First-principles data

HSE06 at r2SCAN's lattice predicts that Te_As-Si_Al in zinc-blende AlAs (F-43m, no. 216) (trigonal C_3v center, charge q = 0) has an average Si–As bond length (3 bonds of the defect Si, 64-site supercell, single k-point) of 2.405 Å.